DFT results

Task: estimate the PET-OMat-S (machine-learned potential) result for Ge5Si3 (space group R3m) (+1.5% biaxial strain in the (0001) plane).
Answer: E_strain 5.108 meV per atom and mean in-plane stress (negative in compression) 2.355 GPa

Task: estimate the DFT-PBE result for RbK2Mn2F7 (space group I4/mmm) (+1.5% biaxial strain in the (001) plane) (remark: not the ground state).
Answer: largest atomic spin magnetic moment 4.132 Bohr magnetons, E_strain 1.777 meV per atom and mean in-plane stress (negative in compression) 1.121 GPa

Task: estimate the PET-OMat-S (machine-learned potential) result for Co3LiO6 (space group C2/m) (-2% biaxial strain in the (001) plane).
Answer: volume per atom 9.8 Å³/atom

Q: What does GFN1-xTB (tight binding) give for wurtzite BP?
A: The relative energy vs. the sphalerite-type polymorph is 18.68 meV per atom.

Q: What does PBE+D3(BJ) give for Hf3Te10V2 (space group P-3m1)?
A: The heat of formation is -0.59 eV per atom.

Q: What does revPBE+SOC give for WC-type MoP (-1.6% biaxial strain in the (0001) plane)?
A: The density of electronic states g(E) within roughly 0.2 eV on either side of the Fermi level is 0.370 states/eV per atom and the mean Fermi velocity ⟨v_F⟩ is 6.446 10⁵ m/s.

Task: estimate the DFT-PBEsol result for Ru3Si2 (space group P-6m2).
Answer: heat of formation -0.14 eV per atom

Q: What does DFT-r2SCAN give for C5Cr2Ta2Ti (space group I4/mmm) (on the lattice of Ta2W2TiC5)?
A: The net magnetic moment μ is 0.49 μB/atom.

Task: estimate the PW91 result for MnCoPt3Pd3 (space group P-4m2).
Answer: density of electronic states g(E) within roughly 0.2 eV on either side of the Fermi level 1.192 states/eV per atom, spin polarization around the Fermi energy -26.83 % and largest atomic spin magnetic moment 3.728 Bohr magnetons

Q: What does DFT-PBEsol give for C4PdPtRb4 (space group P-3m1) (-1.5% biaxial strain in the (0001) plane) (remark: without LO-TO splitting)?
A: The highest optical phonon frequency at Γ is 1828 cm-1.

Task: estimate the DFT-PBEsol result for Al5B2N7 (space group R3m).
Answer: heat of formation -1.20 eV per atom

Q: What does DFT-PBEsol give for AlLa2O6Sc (space group P4/mmm)?
A: The volume per atom is 11.8 Å³/atom.